First-principles data

According to r2SCAN+rVV10 in VASP, CF4 on hydroxylated hexagonal La2O3(0001) at 10.0 OH nm⁻² (intact molecule, surface coverage 0.83 nm^-2) (remark: not checked against measurements; one of several forms of this termination; the surface is metastable, as it has a lower form) has an adsorption energy (negative if bound) of -0.30 eV. According to HISS, O vacancy in amorphous In–Ga–Zn–O with a cation ratio In:Ga:Zn of 1:4:1 (174-atom supercell, sample 7) (remark: a learned potential made the glass; not checked against measurements) has a transition level below conduction band (+2/0, between each charge's most stable site) of 0.38 eV. According to LDA, wurtzite GaN co-doped with Sr (4.17% of cation sites) and Hf (4.17% of cation sites) (σ = 0, monodomain, single SQS configuration, Ga44Sr2Hf2N48) (remark: not checked against measurements) has a piezoelectric constant e33 of 1.00 C/m², a piezoelectric constant e31 of -0.47 C/m², a piezoelectric constant e15 of -0.33 C/m² and a piezoelectric constant e31,f of a clamped film of -0.79 C/m². According to ωB97M-V//ωB97X-D3(BJ), the gas-phase dissociative electron attachment e⁻ + SbH2(NHMe) → SbH(NHMe) + H⁻ (remark: not checked against measurements) has a thermochemical threshold energy at 0 K of 1.92 eV. At the harmonic transition-state theory on r2SCAN+rVV10//rev-vdW-DF2 level, the reaction Al(CH3)3F* → Al(CH3)2F* + CH3* on Al-terminated Al3Ta(110) (remark: the same calculation in rev-vdW-DF2 missed its lab check on barriers) shows a log10 of the forward rate constant in s⁻¹ (200 °C) of 8.8, a log10 of the forward rate constant in s⁻¹ (300 °C) of 9.3, a log10 of the forward rate constant in s⁻¹ (400 °C) of 9.7 and a log10 of the backward rate constant in s⁻¹ (300 °C, per site at unit coverages) of 5.0. According to one-shot HSE06 on r2SCAN+rVV10 orbitals and geometries, an unsupported (110) nanosheet comprising 8 cationic layers of orthorhombic Pca21-Hf0.5Zr0.5O2 (P ∥ c, alternating Hf/Zr planes, 1 NH3(ads)/37 Å² on each face) (remark: not checked against measurements; sensitive to the arrangement of H) has a change in ionisation energy from the bare film (from the bulk band edge, mean of both faces) of 0.04 eV. According to r2SCAN+rVV10, the P21/c monoclinic phase of ZrO2 with N dopants at 6.25% of anion sites and charge-neutralizing O vacancies at 3.12% of sites (no external stress, supercell composition Zr32O58N4) (remark: not checked against measurements; the polar phase is strongly distorted; a more distorted form of the stress-free polar phase is lower) has an energy relative to the polar Pca21 phase of -52.5 meV per formula unit. At the r²SCAN level, an O vacancy holding one H in amorphous In-Ga oxide (In:Ga = 2:1) (averaged over sites) (remark: a learned potential made the glass; not checked against measurements) shows a reaction energy per H of filling the vacancy from H2 gas (negative if favourable) (charge 0 when empty and +1 when filled, Fermi level at the conduction band minimum) of -0.83 eV and a reaction energy per H of filling the vacancy from H2 gas (negative if favourable) (charge +2 when empty and +1 when filled, Fermi level at the conduction band minimum) of 0.19 eV. According to HSE06 (partly with r2SCAN force constants) + T-matrix and Boltzmann transport, the point defect Au_In in c-indium oxide (In site with S6 symmetry, charge state +2, free-carrier scattering neglected, defect concentration 1 × 10²⁰ cm⁻³, at 300 K, within the RTA) (remark: the same calculation in r2SCAN missed its lab check on dopants that give free carriers; the defect's scattering is probably a little low) has a phonon frequency (below which 50% of the heat is carried) of 1.5 THz and a phonon mean free path (below which 50% of the heat is carried) of 120 nm. According to ωB97M-V//ωB97X-D3(BJ), Fe(C4H6)(CO)⁺ → Fe(C4H6)⁺ + CO (gas phase) (ligand: butadiene) (remark: not checked against measurements; far from the other functionals) has a dissociation energy at 0 K of 1.35 eV. According to r²SCAN, wurtzite AlN with Be on 8.33% of the cation sites and O on 8.33% of the anion sites (stress-free, one quasi-random Al44Be4N44O4 cell, uniform polarization reversal through the layered hexagonal structure) (remark: the same calculation in r2SCAN+rVV10 missed its lab check; real films switch at far lower fields) has an intrinsic coercive field from the path's steepest slope (forward) of 31.7 MV/cm and an intrinsic coercive field from the path's steepest slope (backward) of 30.8 MV/cm. At the r2SCAN+rVV10 level, the (21-30) 180° domain wall in wurtzite SiC (IDB* inversion domain boundary, kinks every 2½ unit cells, wall step by motion of these kinks, biaxial strain of +4% normal to the c axis) shows a mean bond length of Si (inside a domain) of 1.931 Å, a mean bond length of Si (at the wall) of 1.925 Å and a mean bond length of Si (at the moving wall's transition state) of 1.933 Å.